DFT results

FrO4Tc (space group I41/amd)
functional: r2SCAN
nearest neighbours (Tc–O): 1.71 Å
nearest neighbours (Fr–O): 3.20 Å

Cr2O2BrF (space group Pmm2)
functional: r2SCAN+U+rVV10
hole mass within layers: 0.94 m_e
hole density of states mass: 2.2 m_e
effective density of valence states at 300 K: 8.3e+19 per cm³
distance to the next valence band of its spin: 0.51 eV
distance to the valence top of the other spin: 0.42 eV

Na4ZnP6O18·6H2O (space group P-1)
functional: r2SCAN
hole mass (at 5° from a): 14 m_e

Ti3In2Al (space group P4/mmm)
functional: r2SCAN
bulk modulus: 108 GPa

Ge2MnTi6 (space group P-62m)
functional: r2SCAN
colour CIELAB (L*): 76
colour CIELAB (a*): 2
colour CIELAB (b*): 2
colour CIELAB (C*): 3

Pd9InAl2 (space group P4/mmm)
functional: r2SCAN
bulk modulus: 174 GPa

AsMnRh (space group P-62m)
functional: r2SCAN
unscreened plasma energy of free electrons: 2.44 eV
least unscreened plasma energy over polarisations: 2.32 eV
lowest plasmon: 20.70 eV
sunlight absorbed by an opaque piece: 48 %
daylight through a 10 nm film: 25 %
width of hyperbolic range: 0.00 eV

Sr4P (space group Pm-3m)
functional: r2SCAN+rVV10
electrons per atom (filled shells, P 3p): 5.0
band centre from the Fermi level (filled shells, P 3p): -2.27 eV